Relaxed structures from a DFT study of these cases, among others:
- the reaction Pb(OCH3)* + F* + CH3OH(g) → Pb(OCH3)2* + HF(g) at a top Pb atom (originally bonded to 7 F) on β-PbF2(111)
- the reaction Pb(OCH3)2* → Pb vacancy + Pb(OCH3)2(g) at a top Pb atom (originally bonded to 7 F) on β-PbF2(111)
- the reaction Pb* + 2 F* → Pb vacancy + PbF2(g) at a top Pb atom (originally bonded to 7 F) on β-PbF2(111)
- the reaction Pb* + 2 F* + 2 CH3OH(g) → Pb vacancy + Pb(OCH3)2(g) + 2 HF(g) at a top Pb atom (originally bonded to 7 F) on β-PbF2(111)
- the etch reaction PbF2(s) + 2 CH3OH(g) → Pb(OCH3)2(g) + 2 HF(g) of bulk PbF2 (Fm-3m)
- the reaction Pb(OCH3)* + F* + Si(CH3)3(OCH3)(g) → Pb(OCH3)2* + SiF(CH3)3(g) at a top Pb atom (originally bonded to 7 F) on β-PbF2(111)
- the reaction Pb* + 2 F* + 2 Si(CH3)3(OCH3)(g) → Pb vacancy + Pb(OCH3)2(g) + 2 SiF(CH3)3(g) at a top Pb atom (originally bonded to 7 F) on β-PbF2(111)
- a top Pb atom (originally bonded to 7 F) carrying 1 OCH3 (the surface has 1 F fewer) on β-PbF2(111)

They can include metastable forms and reference structures, such as a clean host or a free molecule. Learned potentials proposed many of the starting structures, and made any amorphous part.

A slab (2 C, 52 F, 6 H, 2 O and 27 Pb atoms), relaxed in r2SCAN+rVV10 with the first 18 atoms held:
89
Lattice="12.4969 0 0 6.2484 10.8226 0 0 0 27.5" pbc="T T F"
F 4.166 0.001 6.001
F 8.331 0.001 6
F 12.496 0.004 6
F 2.083 3.609 6.001
F 6.249 3.609 6
F 10.413 3.61 6.001
F 4.167 7.217 6
F 8.331 7.219 6
F 12.497 7.216 6.001
Pb 4.162 2.405 6.655
Pb 8.329 2.406 6.654
Pb 12.493 2.402 6.655
Pb 6.244 6.012 6.654
Pb 10.411 6.012 6.655
Pb 14.575 6.012 6.655
Pb 8.329 9.618 6.656
Pb 12.495 9.621 6.655
Pb 16.66 9.619 6.654
F 2.083 1.205 7.549
F 6.249 1.204 7.55
F 10.414 1.204 7.549
F 4.166 4.812 7.548
F 12.497 4.814 7.549
F 6.247 8.419 7.548
F 10.413 8.419 7.55
F 14.58 8.419 7.546
F 8.33 4.812 7.552
F 4.167 2.405 9.114
F 8.33 2.41 9.112
F 12.492 2.407 9.111
F 6.253 6.01 9.111
F 10.409 6.01 9.112
F 14.575 6.01 9.111
F 8.332 9.618 9.114
F 12.492 9.624 9.111
F 16.661 9.625 9.11
Pb 2.084 1.203 10.028
Pb 6.245 1.204 10.026
Pb 10.415 1.201 10.018
Pb 4.164 4.811 10.02
Pb 8.328 4.811 10.022
Pb 12.497 4.811 10.018
Pb 6.247 8.419 10.02
Pb 10.412 8.421 10.025
Pb 14.578 8.418 10.011
F 12.491 0.007 10.922
F 6.247 3.62 10.938
F 10.422 3.602 10.946
F 14.571 3.607 10.922
F 4.165 7.215 10.91
F 8.319 7.211 10.938
F 12.501 7.222 10.924
F 10.42 10.819 10.93
F 14.576 10.815 10.926
F 2.111 1.183 12.495
F 6.215 1.225 12.498
F 10.408 1.163 12.498
F 4.134 4.786 12.492
F 8.336 4.81 12.507
F 12.529 4.836 12.498
F 10.377 8.435 12.499
F 14.61 8.401 12.489
F 6.25 8.458 12.493
Pb 4.159 0.003 13.4
Pb 6.24 3.607 13.395
Pb 10.409 3.61 13.39
Pb 14.582 3.616 13.398
Pb 8.329 7.221 13.394
Pb 12.503 7.21 13.394
Pb 16.648 7.224 13.398
Pb 6.245 10.815 13.398
Pb 14.587 10.82 13.392
F 4.165 2.415 14.088
F 8.341 2.402 14.052
F 12.482 2.416 14.067
F 6.245 6.015 14.069
F 10.424 6.007 14.057
F 8.32 9.616 14.091
F 12.51 9.612 14.073
O 14.576 6.029 14.295
O 16.646 9.611 14.295
C 14.575 6.019 15.704
C 16.653 9.62 15.703
H 14.292 5.036 16.115
H 15.565 6.259 16.125
H 13.867 6.752 16.127
H 16.938 8.641 16.125
H 15.666 9.868 16.126
H 17.364 10.355 16.114

A slab (2 C, 52 F, 6 H, 2 O and 27 Pb atoms), relaxed in r2SCAN+rVV10 with the first 18 atoms held:
89
Lattice="12.4969 0 0 6.2484 10.8226 0 0 0 27.5" pbc="T T F"
F 4.166 0.001 6.001
F 8.331 0.001 6
F 12.496 0.004 6
F 2.083 3.609 6.001
F 6.249 3.609 6
F 10.413 3.61 6.001
F 4.167 7.217 6
F 8.331 7.219 6
F 12.497 7.216 6.001
Pb 4.162 2.405 6.655
Pb 8.329 2.406 6.654
Pb 12.493 2.402 6.655
Pb 6.244 6.012 6.654
Pb 10.411 6.012 6.655
Pb 14.575 6.012 6.655
Pb 8.329 9.618 6.656
Pb 12.495 9.621 6.655
Pb 16.66 9.619 6.654
F 6.249 1.204 7.549
F 10.413 1.204 7.548
F 4.167 4.813 7.547
F 8.331 4.812 7.548
F 6.247 8.419 7.545
F 10.412 8.419 7.55
F 14.582 8.419 7.547
F 2.082 1.206 7.55
F 12.496 4.812 7.551
F 4.161 2.404 9.114
F 8.333 2.408 9.111
F 12.494 2.408 9.113
F 6.251 6.011 9.11
F 10.415 6.011 9.112
F 14.571 6.009 9.111
F 8.334 9.624 9.111
F 12.492 9.62 9.113
F 16.661 9.626 9.11
Pb 2.083 1.203 10.027
Pb 6.246 1.202 10.028
Pb 10.41 1.203 10.019
Pb 4.164 4.81 10.02
Pb 8.328 4.812 10.018
Pb 12.497 4.811 10.023
Pb 6.246 8.418 10.011
Pb 10.414 8.421 10.025
Pb 14.579 8.419 10.02
F 8.333 0.008 10.925
F 6.254 3.606 10.924
F 10.402 3.604 10.945
F 14.579 3.618 10.938
F 8.326 7.223 10.925
F 12.504 7.211 10.937
F 16.658 7.215 10.904
F 6.25 10.815 10.932
F 10.405 10.82 10.931
F 2.112 1.221 12.501
F 6.217 1.181 12.497
F 10.415 1.168 12.498
F 4.195 4.788 12.491
F 8.296 4.838 12.498
F 12.493 4.81 12.505
F 6.215 8.398 12.487
F 10.448 8.438 12.5
F 14.576 8.457 12.491
Pb 4.169 0.003 13.4
Pb 2.087 3.608 13.394
Pb 6.241 3.616 13.398
Pb 10.415 3.609 13.388
Pb 4.176 7.224 13.398
Pb 8.32 7.21 13.394
Pb 12.495 7.221 13.394
Pb 14.582 10.814 13.4
Pb 18.736 10.818 13.393
F 12.484 2.404 14.049
F 4.164 2.416 14.088
F 8.344 2.415 14.06
F 10.404 6.011 14.054
F 14.581 6.014 14.069
F 8.311 9.612 14.067
F 12.505 9.615 14.091
O 6.246 6.028 14.3
O 16.674 9.607 14.298
C 6.241 6.021 15.708
C 16.669 9.61 15.705
H 6.528 5.042 16.125
H 5.247 6.256 16.125
H 6.941 6.76 16.133
H 16.702 8.591 16.127
H 15.767 10.088 16.121
H 17.533 10.15 16.128

A slab (2 C, 52 F, 6 H, 2 O and 27 Pb atoms), relaxed in r2SCAN+rVV10 with the first 18 atoms held:
89
Lattice="12.4969 0 0 6.2484 10.8226 0 0 0 27.5" pbc="T T F"
F 4.166 0.001 6.001
F 8.331 0.001 6
F 12.496 0.004 6
F 2.083 3.609 6.001
F 6.249 3.609 6
F 10.413 3.61 6.001
F 4.167 7.217 6
F 8.331 7.219 6
F 12.497 7.216 6.001
Pb 4.162 2.405 6.655
Pb 8.329 2.406 6.654
Pb 12.493 2.402 6.655
Pb 6.244 6.012 6.654
Pb 10.411 6.012 6.655
Pb 14.575 6.012 6.655
Pb 8.329 9.618 6.656
Pb 12.495 9.621 6.655
Pb 16.66 9.619 6.654
F 2.073 1.209 7.549
F 6.249 1.205 7.539
F 10.421 1.209 7.56
F 4.167 4.824 7.563
F 8.342 4.81 7.555
F 12.491 4.808 7.553
F 6.227 8.419 7.625
F 10.412 8.409 7.559
F 14.591 8.413 7.569
F 4.189 2.348 9.062
F 8.292 2.371 9.068
F 12.505 2.424 9.092
F 6.294 5.971 9.11
F 10.44 6.021 9.086
F 14.512 5.988 9.111
F 8.391 9.653 9.076
F 12.469 9.672 9.073
F 16.639 9.676 9.131
Pb 6.24 1.2 9.937
Pb 2.087 1.172 9.976
Pb 10.408 1.194 10.013
Pb 4.19 4.849 10.018
Pb 8.319 4.816 10.001
Pb 12.499 4.812 10.013
Pb 10.377 8.425 10.001
Pb 14.62 8.41 10.05
Pb 6.197 8.417 10.154
F 16.589 7.173 10.5
F 12.488 0.176 10.766
F 6.257 3.579 10.864
F 8.551 7.076 10.89
F 4.189 0.035 11.008
F 8.303 0.046 11
F 10.443 3.618 11.029
F 14.551 3.587 10.992
F 12.44 7.176 10.992
F 6.214 6.736 12.106
F 17.306 9.183 12.184
F 7.878 9.354 12.203
F 4.145 4.86 12.533
F 14.458 8.403 12.53
F 6.229 0.934 12.57
F 10.402 1.179 12.564
F 2.108 1.347 12.551
F 8.288 4.824 12.563
F 12.58 4.836 12.563
F 10.575 8.388 12.576
Pb 6.263 10.727 13.192
Pb 2.071 3.488 13.349
Pb 6.244 3.645 13.31
Pb 8.242 7.15 13.298
Pb 10.473 10.817 13.338
Pb 14.51 10.801 13.325
Pb 10.443 3.573 13.395
Pb 12.401 7.252 13.355
Pb 4.565 7.181 13.557
F 4.187 2.305 14.017
F 8.263 2.31 13.952
F 10.435 6.006 13.964
F 12.549 2.509 14.061
F 12.445 9.639 14.16
O 6.182 8.623 14.47
O 6.189 5.698 14.587
C 6.437 8.659 15.849
C 6.022 5.368 15.945
H 5.902 4.281 16.097
H 7.305 8.04 16.126
H 6.651 9.685 16.188
H 5.127 5.838 16.382
H 5.588 8.298 16.447
H 6.882 5.683 16.549

A slab (2 C, 52 F, 6 H, 2 O and 27 Pb atoms), relaxed in r2SCAN+rVV10 with the first 18 atoms held:
89
Lattice="12.4969 0 0 6.2484 10.8226 0 0 0 27.5" pbc="T T F"
F 4.166 0.001 6.001
F 8.331 0.001 6
F 12.496 0.004 6
F 2.083 3.609 6.001
F 6.249 3.609 6
F 10.413 3.61 6.001
F 4.167 7.217 6
F 8.331 7.219 6
F 12.497 7.216 6.001
Pb 4.162 2.405 6.655
Pb 8.329 2.406 6.654
Pb 12.493 2.402 6.655
Pb 6.244 6.012 6.654
Pb 10.411 6.012 6.655
Pb 14.575 6.012 6.655
Pb 8.329 9.618 6.656
Pb 12.495 9.621 6.655
Pb 16.66 9.619 6.654
F 6.253 1.209 7.541
F 14.584 8.41 7.545
F 2.074 1.209 7.57
F 10.417 1.204 7.564
F 4.166 4.824 7.566
F 8.332 4.818 7.556
F 12.492 4.812 7.554
F 6.247 8.412 7.619
F 10.411 8.407 7.556
F 4.215 2.387 9.075
F 8.281 2.41 9.068
F 12.507 2.433 9.102
F 6.257 5.983 9.099
F 10.427 5.992 9.089
F 14.545 5.962 9.094
F 16.634 9.639 9.108
F 8.388 9.651 9.11
F 12.473 9.686 9.062
Pb 6.249 1.213 9.938
Pb 10.417 1.168 10.02
Pb 4.175 4.848 10.014
Pb 8.311 4.821 9.984
Pb 12.492 4.8 10.012
Pb 10.403 8.442 10.011
Pb 14.601 8.42 10
Pb 2.061 1.172 10.051
Pb 6.222 8.363 10.145
F 16.522 7.152 10.692
F 8.31 0.003 10.845
F 12.489 0.197 10.797
F 8.509 7.13 10.764
F 4.216 0.022 11.013
F 6.273 3.582 11.01
F 10.385 3.634 11.014
F 14.559 3.654 10.997
F 12.477 7.159 11.001
F 6.267 6.676 12.131
F 7.75 9.324 12.135
F 17.261 9.293 12.088
F 4.053 4.664 12.549
F 14.587 8.413 12.504
F 10.443 1.196 12.571
F 2.061 1.275 12.585
F 6.019 1.359 12.574
F 12.485 4.749 12.569
F 8.425 4.76 12.566
F 10.425 8.447 12.561
Pb 8.251 7.274 13.187
Pb 4.205 0.057 13.338
Pb 6.19 3.558 13.343
Pb 6.181 10.617 13.281
Pb 14.621 10.789 13.317
Pb 2.166 3.713 13.373
Pb 10.286 3.69 13.366
Pb 12.47 7.186 13.384
Pb 16.677 7.481 13.43
F 8.224 2.46 14.01
F 12.463 9.739 13.973
F 10.471 5.93 14.062
F 14.549 5.993 14.054
F 4.201 2.435 14.165
O 6.411 8.449 14.373
O 16.197 9.557 14.615
C 6.45 8.526 15.774
C 15.699 9.4 15.923
H 14.677 9.803 16.036
H 6.299 9.555 16.139
H 5.666 7.915 16.246
H 7.415 8.181 16.176
H 15.642 8.341 16.22
H 16.331 9.911 16.661

A molecule (2 C, 6 H, 2 O and 1 Pb atoms), relaxed in r2SCAN+rVV10:
11
pbc="F F F"
Pb -0.454 0.898 -1.597
O 0.075 0.786 0.432
C 0.224 1.937 1.226
H -0.459 1.898 2.083
H 0.021 2.876 0.688
H 1.246 2.001 1.617
O -0.421 -1.162 -1.855
C -0.118 -2.105 -0.846
H -0.965 -2.788 -0.718
H 0.749 -2.701 -1.15
H 0.101 -1.639 0.119

A molecule (2 C, 6 H, 2 O and 1 Pb atoms), relaxed in r2SCAN+rVV10:
11
pbc="F F F"
Pb 0.471 0.818 0.442
O 0.946 -0.483 -1.117
C 2.142 -0.348 -1.844
H 1.924 -0.148 -2.9
H 2.793 0.465 -1.485
H 2.722 -1.276 -1.793
O -1.324 -0.192 0.765
C -2.221 0.212 1.771
H -1.874 1.081 2.353
H -3.188 0.48 1.331
H -2.39 -0.607 2.478
